DFT results

HfZnSi₂ [P4₂/mmc, no. 131]; r2SCAN meta-GGA; formation energy: -0.23 eV/atom
BiSbS3 [Pnma], no spin; r2SCAN+rVV10; density: 5.68 g/cm³; cohesive energy: 3.30 eV/atom
bismuth uranate [Immm, no. 71]; r2SCAN meta-GGA; formation energy: -2.18 eV/atom
Na₂OsF₇ [P6₃mc, no. 186]; r2SCAN meta-GGA; calculated least direct gap: 1.98 eV
GaHfN [Cccm, no. 66]; r2SCAN meta-GGA; formation energy: -1.21 eV/atom
AuInHfF6 [P-1]; r2SCAN meta-GGA; density: 7.87 g/cm³; energy above competing phases: 50 meV/atom; cohesive energy: 5.01 eV/atom; states at Fermi level: 0.04 per eV per atom
NiB₃ [P1̄, no. 2]; r2SCAN meta-GGA; magnetic moment: 0.00 μB/atom
TiMoMn₂ [Fm3̄m, no. 225]; r2SCAN meta-GGA; magnetic moment: 0.00 μB/atom
cobalt distannide [I4/mcm, no. 140]; r2SCAN meta-GGA; magnetic moment: 0.00 μB/atom
Ag₂Ta₂Se₅ [P2₁/m, no. 11]; r2SCAN+rVV10; calculated band gap: 0.17 eV
Rb₃SbTe₄(111) surface [Pnma, no. 62]; r2SCAN+rVV10; surface energy: 0.24 J/m2
ZnWN₂ [P6₃mc, no. 186]; r2SCAN meta-GGA; formation energy: -0.42 eV/atom